Simulation summary

transition-state theory on rev-vdW-DF2//r2SCAN+rVV10 gives tricarbonyl(cycloheptatriene)molybdenum adsorbed on clean Pt(111) (1.07 nm² cell, gas at 10 Pa) (remark: this method missed its lab check on desorption; a lower, reacted state exists; crowded by its periodic images; its electronic state is in doubt; the adsorbed molecule has a nearly broken bond) a log10(θ) at adsorption-desorption equilibrium for the intact molecule, 250 °C, reactions ignored of 0.0.
transition-state theory on r2SCAN+rVV10 gives Hf(NO3)4 adsorbed on a full inhibitor layer of bis(dimethylamino)dimethylsilane (bound by SiMe2(NMe2)2 → SiC6H17N2* + ½ H2; 1.9 per nm²) on clean Ru(0001) (1.57 nm² cell, gas at 10 Pa) (remark: not checked against measurements; the inhibitors move aside, over an unknown barrier; with estimated vibrations) a log10(θ) at adsorption-desorption equilibrium for the intact molecule, 250 °C, reactions ignored of 0.0.
transition-state theory on rev-vdW-DF2//r2SCAN+rVV10 predicts that MoCl5 adsorbed on a full inhibitor layer of ethanol (bound by EtOH + OH* → C2H5O* + H2O; 4.7 per nm²) on a-Ta₂O₅ (4.7 OH/nm²) (1.27 nm² cell, gas at 10 Pa) (remark: not checked against measurements; it binds more strongly between the inhibitors; one patch of a glass that a learned potential made; rates may be too high at low temperature; the slab has a lower form; with estimated vibrations) has a log10(θ) at adsorption-desorption equilibrium for the intact molecule, 400 °C, reactions ignored of -10.0.
transition-state theory on HSE06-D3(BJ)//r2SCAN+rVV10 predicts that bis(ethylcyclopentadienyl)ruthenium adsorbed on a full inhibitor layer of (dimethylamino)dimethyl(octyl)silane (bound by SiMe2(nOct)(NMe2) + H* → SiC10H23* + C2H7N; 0.7 per nm²) on methylated amorphous SiO2 (a model of SiOCH), with 2.8 Si-CH3 and 1.4 OH per nm² (1.45 nm² cell, gas at 10 Pa) (remark: not checked against measurements; one patch of a glass that a learned potential made; the slab may have a lower form; with estimated vibrations) has a log10(θ) at adsorption-desorption equilibrium for the intact molecule, 250 °C, reactions ignored of -8.1.
transition-state theory on r2SCAN+rVV10 gives dicarbonyl(methylcyclopentadienyl)(nitrosyl)molybdenum adsorbed on a-Al₂O₃ (7.2 OH/nm²) (1.11 nm² cell, gas at 10 Pa) (remark: not checked against measurements; one patch of a glass that a learned potential made; the slab has a lower form) a log10(θ) at adsorption-desorption equilibrium for the intact molecule, 250 °C, reactions ignored of -4.8.
transition-state theory on r2SCAN+rVV10 predicts that MoF6 adsorbed on TiN(111), with a full layer of F in the places of the next N (0.93 nm² cell, gas at 10 Pa) (remark: not checked against measurements; includes a rearrangement of the surface) has a log10(θ) at adsorption-desorption equilibrium for the intact molecule, 250 °C, reactions ignored of 0.0.
transition-state theory on optB88-vdW//r2SCAN+rVV10 predicts that RuO4 adsorbed on clean Mo(110) (1.12 nm² cell, gas at 10 Pa) (remark: not checked against measurements) has a log10(θ) at adsorption-desorption equilibrium for the intact molecule, 250 °C, reactions ignored of 0.0.
transition-state theory on r2SCAN+rVV10 gives MoO2Br2 adsorbed on model native oxide of Cu: Cu₂O(100), bridging OH coverage 5.6 per nm² (1.43 nm² cell, gas at 10 Pa) (remark: not checked against measurements; an electron probably moves on adsorption) a log10(θ) at adsorption-desorption equilibrium for the intact molecule, 250 °C, reactions ignored of -0.4.
transition-state theory on optB88-vdW//r2SCAN+rVV10 gives tetrakis(dimethylamido)hafnium adsorbed on a full inhibitor layer of acetylacetone (enol) (bound by Hacac → C5H7O2* + ½ H2; 2.7 per nm²) on bare Cu(111) (1.48 nm² cell, gas at 10 Pa) (remark: not checked against measurements; includes a rearrangement of the surface; the inhibitors move aside, over an unknown barrier; with estimated vibrations) a log10(θ) at adsorption-desorption equilibrium for the intact molecule, 250 °C, reactions ignored of -3.9.
transition-state theory on optB88-vdW//r2SCAN+rVV10 gives bis(tert-butylimido)bis(dimethylamido)molybdenum adsorbed on a full inhibitor layer of pyridine (bound by pyridine → C5H4N* + ½ H2; 4.7 per nm²), less one molecule per cell, on clean W(110) (1.48 nm² cell, gas at 10 Pa) (remark: not checked against measurements; with estimated vibrations) a log10(θ) at adsorption-desorption equilibrium for the intact molecule, 250 °C, reactions ignored of -4.7.
transition-state theory on optB88-vdW//r2SCAN+rVV10 predicts that methoxytrimethylsilane adsorbed on a-HfO₂ (6.7 OH/nm²) (1.19 nm² cell, gas at 10 Pa) (remark: not checked against measurements; one patch of a glass that a learned potential made) has a log10(θ) at adsorption-desorption equilibrium for the intact molecule, 250 °C, reactions ignored of -2.8.
transition-state theory on optB88-vdW//r2SCAN+rVV10 predicts that tetrakis(dimethylamido)hafnium adsorbed on a full inhibitor layer of butanethiol (bound by BuSH + OH* → C4H9S* + H2O; 5.7 per nm²), less one molecule per cell, on wurtzite CoO(0001) with 5.7 bridging OH per nm² (a model of native cobalt oxide) (1.40 nm² cell, gas at 10 Pa) (remark: not checked against measurements; this method nearly closes the oxide's gap; with estimated vibrations) has a log10(θ) at adsorption-desorption equilibrium for the intact molecule, 250 °C, reactions ignored of -8.8.
transition-state theory on rev-vdW-DF2//r2SCAN+rVV10 gives H2O adsorbed on a full inhibitor layer of aniline (bound by aniline + OH* → C6H6N* + H2O; 2.7 per nm²) on OH-terminated a-MoO₃ (4.1 OH/nm²) as a model for molybdenum native oxide (1.46 nm² cell, gas at 10 Pa) (remark: r2SCAN+rVV10 missed its lab check on layers' densities and losses; one patch of a glass that a learned potential made) a log10(θ) at adsorption-desorption equilibrium for the intact molecule, 250 °C, reactions ignored of -8.4.
transition-state theory on r2SCAN+rVV10 predicts that bis(ethylbenzene)molybdenum adsorbed on a full inhibitor layer of acetic acid (bound by AcOH + NH2* → C2H3O2* + NH3; 4.3 per nm²) on a-Si₃N₄ with 4.3 NH₂/nm² and 4.3 NH/nm² (1.16 nm² cell, gas at 10 Pa) (remark: not checked against measurements; crowded by its periodic images; one patch of a glass that a learned potential made; the slab has a lower form; with estimated vibrations) has a log10(θ) at adsorption-desorption equilibrium for the intact molecule, 250 °C, reactions ignored of -6.1.
transition-state theory on ωB97M-V//r2SCAN+rVV10 gives HfCl4 adsorbed on a full inhibitor layer of butanethiol (bound by BuSH + OH* → C4H9S* + H2O; 3.0 per nm²), less one molecule per cell, on hydroxylated monoclinic ZrO2(-111), with 4.5 bridging OH per nm² (1.33 nm² cell, gas at 10 Pa) (remark: not checked against measurements; with estimated vibrations) a log10(θ) at adsorption-desorption equilibrium for the intact molecule, 250 °C, reactions ignored of 0.0.
transition-state theory on rev-vdW-DF2//r2SCAN+rVV10 predicts that (cyclopentadienyl)tris(dimethylamido)hafnium adsorbed on clean C54-TiSi₂(001) surface (1.57 nm² cell, gas at 10 Pa) (remark: not checked against measurements; the adsorbed molecule has a nearly broken bond; the slab has a lower form) has a log10(θ) at adsorption-desorption equilibrium for the intact molecule, 250 °C, reactions ignored of 0.0.